DFT results

HSE06-D3(BJ)//r2SCAN+rVV10 predicts that the reaction C5H9O2* + H* → tBuCOOH at a full inhibitor layer of pivalic acid (bound by tBuCOOH + NH2* → C5H9O2* + NH3; 3.4 per nm²) on a-Si3N4 slab terminated by NH2 (4.3 nm⁻²) and NH (4.3 nm⁻²) (1.16 nm² cell) (remark: r2SCAN+rVV10 missed its lab check on layers' densities and losses; a higher saddle may lie on the way; its edge-sharing tetrahedra may be unusually reactive; one patch of a glass that a learned potential made; the slab has a lower form) has an activation energy barrier of 3.16 eV.
r2SCAN ΔSCF on r2SCAN+rVV10 geometries predicts that a Cl atom (in Cl3Hf; bonded to Hf; one of 3 alike) of the adsorbed product of the step N-H* + HfCl4 → N-HfCl3* + HCl on Si(100)-(2×1), with one NH2 and one H on each dimer, and every NH2 on the same side of the row (coverage 0.85 per nm²) (remark: its lab check passed, but had no case like this; the product may have lower forms) has a Cl 2p3/2 binding energy (referenced to the vacuum level of the adsorbate-free surface, calibrated to one measured line) of 202.58 eV.
r2SCAN (VASP) gives Ge_Sb at the (111) intrinsic stacking fault in AlSb (aluminium antimonide) (space group No. 216) (charge -1, relative to its site in the bulk on the polar fault's lower-energy side) (remark: not checked against measurements; uncertain by about 0.005 eV from the potential step across the fault) a relative energy of the site in a hexagonally stacked layer 0.5 Å from the fault centre towards the anion-terminated face of 0.037 eV, an E_site at d = 3.1 Å from the fault center (cation-face side, hexagonal layer) of 0.027 eV, a site energy at 4.0 Å from the fault center toward the anion face (cubic stacking) of 0.013 eV and a site energy at 11.2 Å from the fault center toward the anion face (cubic stacking) of 0.000 eV.
HISS gives a H interstitial defect in HfZrO4 (hafnium zirconate) (space group No. 7) (net spin 1 μB at charge 0 and 0 μB at charge -1) (remark: one charge is never the lowest (negative U); a lower electronic state was found; such values missed their lab check) a structural relaxation energy of the q = 0 state from the atomic positions of the q = -1 state of 2.26 eV and a structural relaxation energy of the q = -1 state from the atomic positions of the q = 0 state of 3.69 eV.